First-principles data

CoCu4Al5(100) slab (No. 12), 15.0 Å film by SevenNet-0 (machine-learned potential) -> surface energy 1.31 J/m2
MnFe2Ni3(100) slab (No. 12), 3.7 Å film by r2SCAN+rVV10 (remark: doubtful: it includes the strain energy of another functional's geometry) -> surface energy 2.56 J/m2
2H-Au(11-20) slab, 8.6 Å film by PBEsol (remark: doubtful) -> surface energy 1.10 J/m2; vs observed: Au (Fm-3m): mean surface energy = 1.41 J/m² (near melting point)
SrS3(100) slab (No. 41), 13.5 Å film by HSE06 -> surface energy 0.27 J/m2
IrCo4Al5(110) slab (No. 123), 8.1 Å film by HSE12s (remark: doubtful: it includes the strain energy of another functional's geometry) -> surface energy 2.37 J/m2
ZnO(010) slab (No. 61), 9.6 Å film by optB88-vdW (remark: doubtful: it includes the strain energy of another functional's geometry) -> surface energy 1.15 J/m2
MgInBr3(010) slab (No. 62), 5.9 Å film by PBEsol -> surface energy 0.23 J/m2
Mg2CdZnSe4(11-20) slab (No. 156), 6.3 Å film by PET-OMAD-S (machine-learned potential) -> surface energy 0.39 J/m2
TiFe2Si(110) slab (No. 225), 6.0 Å film by PBEsol (remark: doubtful) -> surface energy 2.95 J/m2
Ba5Ga(110) slab (No. 123), 11.7 Å film by LDA (remark: doubtful: it includes the strain energy of another functional's geometry) -> surface energy 0.61 J/m2
ScRhPtZn(110) slab (No. 216), 6.6 Å film by r2SCAN -> surface energy 1.59 J/m2
PdGa3Sn(010) slab (No. 11), 7.8 Å film by PET-MAD-S 1.6 (machine-learned potential) -> surface energy 0.71 J/m2
NbRu3 (I4/mmm), (100) surface, 5.8 Å film by optB88-vdW (remark: doubtful: it includes the strain energy of another functional's geometry) -> surface energy 2.88 J/m2
Sn2GeSe3 (P3m1), (11-20) surface, 6.2 Å film by PBEsol -> surface energy 0.43 J/m2
CaPd4Ga2Al(10-10) slab (No. 166), 5.0 Å film by PBEsol -> surface energy 1.16 J/m2
Zr4CuSe4S4(001) slab (No. 216), 5.2 Å film by SevenNet-l3i5 (machine-learned potential) -> surface energy 0.37 J/m2
Au2Al(001) slab (No. 62), 8.9 Å film by PBEsol -> surface energy 1.31 J/m2
Sc3PdAg2(101) slab (No. 123), 9.5 Å film by HSE06 (remark: doubtful: it includes the strain energy of another functional's geometry) -> surface energy 1.39 J/m2
K2HgTe2 (C2/m), (110) surface, 14.6 Å film by PET-OMat-S (machine-learned potential) -> surface energy 0.17 J/m2
La4YGa5(110) slab (No. 123), 7.8 Å film by HSE06 (remark: doubtful: it includes the strain energy of another functional's geometry) -> surface energy 1.02 J/m2
Zn3Al(110) slab (No. 123), 11.8 Å film by r2SCAN -> surface energy 1.06 J/m2
Y3IrPd2Al3(10-10) slab (No. 189), 18.1 Å film by HSE06 (remark: doubtful: it includes the strain energy of another functional's geometry) -> surface energy 1.31 J/m2
TaW2Mo2(0001) slab (No. 166), 13.7 Å film by LDA (remark: doubtful: it includes the strain energy of another functional's geometry) -> surface energy 3.65 J/m2
InGaNAs(11-20) slab (No. 160), 7.4 Å film by HISS (remark: doubtful: it includes the strain energy of another functional's geometry) -> surface energy 0.21 J/m2
RbK2SnSb3(010) slab (No. 8), 10.8 Å film by HISS+SOC (remark: doubtful: it includes the strain energy of another functional's geometry) -> surface energy 0.37 J/m2
Ga4GeSb2Te(100) slab (No. 121), 6.0 Å film by HISS (remark: doubtful: it includes the strain energy of another functional's geometry) -> surface energy 0.73 J/m2
Cs2CaI4(100) slab (No. 139), 9.1 Å film by HISS (remark: doubtful: it includes the strain energy of another functional's geometry) -> surface energy 0.12 J/m2
Hf3Ti3Ge2Si(10-10) slab (No. 189), 18.1 Å film by vdW-DF3-opt2 (remark: doubtful: it includes the strain energy of another functional's geometry) -> surface energy 2.43 J/m2
SrAu2Ag2(100) slab (No. 139), 6.2 Å film by vdW-DF3-opt2 (remark: doubtful: it includes the strain energy of another functional's geometry) -> surface energy 0.98 J/m2
Sc2SiSe (R-3m), (11-20) surface, 11.3 Å film by MS-B86bl (remark: doubtful: it includes the strain energy of another functional's geometry) -> surface energy 1.23 J/m2
Sr3Al2Si2 (Immm), (010) surface, 7.1 Å film by HSE06 (remark: doubtful: it includes the strain energy of another functional's geometry) -> surface energy 0.89 J/m2
IrO3 (R-3c), (11-20) surface, 12.0 Å film by MACE-MPA-0 (machine-learned potential) -> surface energy 0.38 J/m2